Calculated properties

Task: estimate the r²SCAN result for Mo2NiPt3 (Cm, monoclinic).
Answer: average volume per atom 14.4 Å³/atom

Q: What does r²SCAN give for Fe3CoB3 (Cmcm, orthorhombic)?
A: The average volume per atom is 8.6 Å³/atom.

Q: What does r²SCAN+rVV10 give for AgRuS3 (Pca21, orthorhombic)?
A: The average volume per atom is 16.2 Å³/atom.

Task: estimate the r²SCAN result for Er2Mn2Fe15 (P63/mmc).
Answer: average volume per atom 13.8 Å³/atom

Q: What does r²SCAN give for CuMgAuO2 (Pmm2, orthorhombic)?
A: The average volume per atom is 11.6 Å³/atom.

Q: What does r²SCAN give for La2HfO4 (Cmce, orthorhombic)?
A: The average volume per atom is 16.7 Å³/atom.

Q: What does r²SCAN+rVV10 give for ZnAl4As4Se (R3m, rhombohedral)?
A: The average volume per atom is 22.7 Å³/atom.

Task: estimate the r²SCAN result for ZrMo2O5 (P1, triclinic).
Answer: average volume per atom 12.6 Å³/atom